First-principles data

| formula | symmetry | method | result |
|---|---|---|---|
| nickel zirconium telluride NiZr3Te6 | P-1, No. 2 | DFT-r2SCAN | density 5.96 g/cm³; cohesive energy 4.50 eV/atom; states at Fermi level 0.071 per eV per atom |
| Cr2F7 | Imma | DFT-r2SCAN | density 3.27 g/cm³; energy above competing phases 19 meV/atom; cohesive energy 4.32 eV/atom |
| Sillén X1 phase BiBaO2Br | - | DFT-r2SCAN | density 6.51 g/cm³; energy above competing phases -70 meV/atom; cohesive energy 4.41 eV/atom |
| iron nickel phosphide Fe2NiP6 | Pnnm, No. 58 | DFT-PBE | density 5.01 g/cm³; energy above competing phases 15 meV/atom; cohesive energy 4.44 eV/atom |
| AlP2O5N | Fmm2 | DFT-r2SCAN | density 1.89 g/cm³; energy above competing phases 20 meV/atom; cohesive energy 5.58 eV/atom |
| neodymium copper germanide NdCu2Ge2 | I4/mmm, No. 139 | DFT-PBEsol | density 8.13 g/cm³; states at Fermi level 0.25 per eV per atom |
| chromium niobium vanadium oxide CrNbVO6 | P42nm, No. 102 | DFT-r2SCAN | density 5.15 g/cm³; cohesive energy 6.19 eV/atom |
| CoSn2 | I4/mcm | DFT-r2SCAN | density 9.04 g/cm³; energy above competing phases 112 meV/atom; cohesive energy 3.64 eV/atom; states at Fermi level 0.29 per eV per atom |